Calculated properties

crystal & space group & system & theory & remark & ΔE relative to the P-4m2 ordered structure (67% unlike pairs) [meV/atom] \\
\hline
Li2VSe2 (lithium vanadium selenide) & P-4m2 & P-4m2 atomic arrangement with 33% mixed pairs & PET-OMat-S (machine-learned potential) & - & 56.57 \\
Li2CuS2 (lithium copper sulfide) & I-4 & - & PBE+D3(BJ) & doubtful: it includes the strain energy of another functional's geometry & 34.36 \\